Computed values

- GdHf4Fe5 (0 0 1) surface (space group P4/mmm, no. 123): r2SCAN surface energy 1.32 J/m²
- γ′-TaCo3: r2SCAN largest atomic moment 0.84 μB, magnetisation 0.45 T, size of the spin polarisation at Fermi level 92 %, lead of parallel spins over the best other order 25 meV per magnetic atom
- MnV4Te4 (space group Cm): r2SCAN+rVV10 magnetic moment 0.11 μB per atom
- MoMn5C3 (space group Cm, no. 8): r2SCAN volume 10.7 Å³ per atom